crystal & symmetry & system & functional & remark & result \\
\hline
Pb2ZrTiO6 & R3m & Au on Ti's site & r2SCAN with HSE06 band edges & - & highest stable charge 1 e; lowest stable charge -3 e \\
orthorhombic MgZnO2 & Pmc21, #26 & F on the O site (F_O), chemically ordered alloy, host site 2a with 2 Mg/2 Zn coordination, d_avg = 1.98 Å & HSE06 hybrid DFT & this method missed its lab check & highest stable charge 1 e; lowest stable charge 0.00 e \\
clausthalite (PbSe) & - & Ag on the Pb site (Ag_Pb) & DD-RSH-CAM & this method missed its lab check & highest stable charge 0.00 e; lowest stable charge -1 e \\
tetragonal GaAlSb2 & P-4m2, #115 & Fe in an interstitial position (Fe_i), chemically ordered alloy & DD-RSH-CAM & a lower state may be missing; a further charge may be stable; this method missed its lab check & highest stable charge 2 e; lowest stable charge 0.00 e \\
zircon (ZrSiO4) & - & Pt in an interstitial position (Pt_i) & r2SCAN with HSE06 band edges & a further charge may be stable; a lower state may be missing & highest stable charge 4 e \\
rhombohedral YOF & - & Cr on the Y site (Cr_Y) & r2SCAN with HSE06 band edges & the carriers may be the host's own; a charge may not be stable; this method missed its lab check & highest stable charge 3 e \\
orthorhombic Si2CN4 & Aea2, #41 & Nb on the Si site (Nb_Si) & r2SCAN with HSE06 band edges & a further charge may be stable; this method missed its lab check & highest stable charge 1 e \\
rhombohedral Bi2Te3 & - & Sn on the Bi site (Sn_Bi) & DD-RSH-CAM & a further charge may be stable; this method missed its lab check & highest stable charge 0.00 e; lowest stable charge -1 e \\
rhombohedral Bi2Se3 & - & Ba on the Bi site (Ba_Bi) & HSE06 hybrid DFT & a charge may not be stable; a further charge may be stable; this method missed its lab check & highest stable charge 1 e; lowest stable charge -1 e \\
Al2SbAs & P-4m2 & Si on As's site, an ordered alloy & HSE06 hybrid DFT & not checked against measurements & highest stable charge 0.00 e; lowest stable charge -1 e \\
cadmoselite (CdSe) & - & Ir on the Cd site (Ir_Cd) & DD-RSH-CAM & a charge may not be stable & highest stable charge 2 e \\
α-quartz GeO2 & - & Pb on the Ge site (Pb_Ge) & r2SCAN with HSE06 band edges & - & highest stable charge 1 e; lowest stable charge -2 e \\
monoclinic ZrO2 & P21/c, #14 & Pb on the Zr site (Pb_Zr) & DD-RSH-CAM & a further charge may be stable & highest stable charge 0.00 e; lowest stable charge -2 e \\
Al8SbAs7 & F-43m & Au on Al's site, an ordered alloy, on the 16e site with 3 As + 1 Sb neighbours at a mean 2.49 Å & HSE06 hybrid DFT & - & highest stable charge 1 e \\
cubic In4AsP3 & P-43m, #215 & Ag in an interstitial position (Ag_i), chemically ordered alloy & r2SCAN+rVV10 with HSE06 band edges & a lower state may be missing & highest stable charge 1 e; lowest stable charge 0.00 e \\
monoclinic ScAl7N8 & Cm, #8 & Nb on the Sc site (Nb_Sc), chemically ordered alloy & DD-RSH-CAM & - & highest stable charge 2 e; lowest stable charge -1 e \\